## cubic double perovskite La2MnCoO6 (Fm-3m)
PET-OMat-S (machine-learned potential) results
volume: 11.9 Å³ per atom

## WHfLi2O6 (C2), uniaxial strain ε = +0.8% along [001]
GGA-PBE results
volume: 12.7 Å³ per atom

## GeSi3O8 (C2/m), +1% biaxial strain in the (010) plane
r2SCAN meta-GGA results
volume: 8.3 Å³ per atom

## SnPb4Te5 (C2/m), (100) biaxial strain, ε = -0.5%
GGA-PBEsol results
volume: 32.8 Å³ per atom